Computed values

According to transition-state theory with Eckart tunneling on ωB97M-V//ωB97X-D3(BJ), the gas-phase reaction Ru(EtCp)(dmpd) + Si(NH2)4 → Ru(NHSi(NH2)3)(dmpd) + EtCpH (second reactant: a molecular model of an amino group; surface modeled: silicon nitride; EtCpH: 1-ethylcyclopentadiene, dmpd: 2,4-dimethylpentadienyl) (remark: not checked against measurements; another of the model's groups binds in the highest saddle, which may lie too low) has a log10(k∞/cm³ molecule⁻¹ s⁻¹) at 100 °C of -39.1, a log10(k∞/cm³ molecule⁻¹ s⁻¹) at 200 °C of -34.3, a log10(k∞/cm³ molecule⁻¹ s⁻¹) at 300 °C of -31.2 and a log10(k∞/cm³ molecule⁻¹ s⁻¹) at 400 °C of -29.0.